First-principles data

Task: estimate the DD-PBE0 on HSE06 geometries result for a defect pair of a cadmium substitutional on gallium and a scandium substitutional on gallium in gallium nitride (charge 0, spin 1/2, about Cs symmetry, nucleus: Ga with 4 N at 1.89 to 1.96 Å, 3.92 Å from the atom with the most spin, mean of 2 alike).
Answer: ⁶⁹Ga quadrupole coupling constant -8.44 MHz and Voronoi atomic spin population ρ -0.001 electrons